crystal  symmetry  case  functional  remark  energy of formation [eV]
ordered In$_{0.625}$Ga$_{0.375}$P$_{0.5}$As$_{0.5}$  R3m  neutral P vacancy (V$_{\mathrm{P}}$) (site 1 of 4), 48-atom cell, from the pure elements  HSE06  doubtful: it includes the strain energy of another functional's geometry  3.0